DFT results

rev-vdW-DF2 predicts that the step Ti(C2H5)I3* + H* → TiI3* + C2H6* on Al3Ti(110) with Al termination has a Ti–C distance in the transition state, breaking bond of 2.35 Å, a carbon-hydrogen distance in the activated complex (bond being formed) of 1.53 Å, a rigid-slab imaginary frequency at the first-order saddle point, given as a positive number of 762 cm^-1, a transition-state net Bader charge of the adsorbate of -1.40 e and a ZPE difference between transition state and initial state of -0.01 eV.